First-principles data

formula	theory	remark	log10 k_b (s⁻¹ per site, unit coverages) at 300 °C	log10 γ at 300 °C, γ = reaction probability per gas-surface collision
surface reaction SiCl₃N(C(CH₃)(NCH₃))(CH₃)(ads) → SiCl₂N(C(CH₃)(NCH₃))(CH₃)(ads) + Cl(ads) on IrSi(011) with Si termination (lattice parameters b < a < c)	harmonic transition-state theory on r²SCAN+rVV10//rev-vdW-DF2	the same calculation in rev-vdW-DF2 missed its lab check on barriers; DFT didn't follow the whole path	-11.8	0.0